SCAN predicts that SnSiO4 [Cc] (remark: doubtful) has a directional harmonic mean hole mass ⟨1/mh*⟩⁻¹ of 3.648 m0.
r²SCAN predicts that SnPtS4 (tin platinum sulfide) [P-4m2] has a directional harmonic mean hole mass ⟨1/mh*⟩⁻¹ of 0.984 m0 and a configurational energy (Imma ordering taken as zero) of -4.379 meV atom⁻¹.
r²SCAN gives Fe2P2O7 [P21/c] (remark: doubtful) a directional harmonic mean hole mass ⟨1/mh*⟩⁻¹ of 8.661 m0.
r²SCAN gives RaBi2O6 [P-31m] a directional harmonic mean hole mass ⟨1/mh*⟩⁻¹ of 1.847 m0, a GH of 30.60 GPa, an E_VRH of 80.75 GPa, an elastic stiffness coefficient c11 of 153.4 GPa and an elastic stiffness coefficient c12 of 82.67 GPa.
GGA-PBEsol gives Ba2LaNbO6 [C2/m] (+4.5% shear strain between [010] and [100]) (remark: doubtful) a directional harmonic mean hole mass ⟨1/mh*⟩⁻¹ of 2.026 m0.
r2SCAN+D3(BJ)-ATM gives C6H12Se2 [P-1] (at 2 gigapascals) (remark: doubtful) a directional harmonic mean hole mass ⟨1/mh*⟩⁻¹ of 3.362 m0.
LDA gives Pb3Zn3S2Se4 [Cm] a directional harmonic mean hole mass ⟨1/mh*⟩⁻¹ of 0.544 m0.
r²SCAN predicts that Cs2MnF6 [P-3m1] (+1% biaxial strain in the (0001) plane) (remark: doubtful) has a directional harmonic mean hole mass ⟨1/mh*⟩⁻¹ of 7.310 m0.
TASK gives hexagonal La2O3 (shear strain of +3.6% between the [0001] and [1-100] directions) (remark: doubtful) a directional harmonic mean hole mass ⟨1/mh*⟩⁻¹ of 1.608 m0.
LDA gives Li3VO4 (lithium vanadium oxide) [P2/c] (-3% [010] uniaxial strain) a directional harmonic mean hole mass ⟨1/mh*⟩⁻¹ of 1.449 m0.
TASK gives Cd5ZnS2Te4 [P3m1] a directional harmonic mean hole mass ⟨1/mh*⟩⁻¹ of 0.376 m0.
SCAN predicts that RaP2O6 [P-31m] (remark: doubtful) has a directional harmonic mean hole mass ⟨1/mh*⟩⁻¹ of 2.615 m0.
r²SCAN predicts that CuAgPO3 [Pc] has a directional harmonic mean hole mass ⟨1/mh*⟩⁻¹ of 2.102 m0, a GH of 17.34 GPa, an E_VRH of 44.27 GPa, a ν_VRH of 0.276 and an aggregate compressional wave velocity VP of 3.472 km/s.
r²SCAN gives HfTiFe3P2 (hafnium titanium iron phosphide) [R3m] a directional harmonic mean hole mass ⟨1/mh*⟩⁻¹ of 0.516 m0 and a median of the energy distribution of optical transitions of 2.797 eV.
LDA predicts that KRb2NF6 [Fm-3m] has a directional harmonic mean hole mass ⟨1/mh*⟩⁻¹ of 1.587 m0, a GH of 22.85 GPa, an E_VRH of 60.20 GPa, an elastic stiffness coefficient c11 of 116.9 GPa and an elastic stiffness coefficient c12 of 23.94 GPa.
Measurements on unstrained ZnO (wurtzite, P63mc) find a hole mass of 0.59 m_e (single value). r²SCAN predicts that ZnO [P3m1] (+1.2% uniaxial strain along [11-20]) has a directional harmonic mean hole mass ⟨1/mh*⟩⁻¹ of 0.584 m0, a median of the energy distribution of optical transitions of 7.938 eV, a total energy per atom referenced to zero strain of 0.550 meV atom⁻¹ and a uniaxial stress (tension positive) of 1.315 GPa.